HSE06 hybrid DFT predicts that Ta in an interstitial position in hexagonal gallium mononitride (charge state +3) has a Ta–N distance to the 2 nearest N neighbors of 1.96 angstrom, a distance between Ta and its 3rd closest N neighbor of 2.01 angstrom, a Ta–N distance (4th nearest N atom) of 2.33 angstrom and a nearest-neighbor Ta–Ga distance of 2.42 angstrom.